DFT results

YMnAl2 [No. 63]
functional: r²SCAN
density: 4.243 g/cm³
mean distance to the nearest neighbour: 2.714 Å
lattice constant a: 4.359 Å
lattice constant b: 10.50 Å
lattice constant c: 6.767 Å
mean distance from the Mn site to its 9 nearest neighbours: 2.802 Å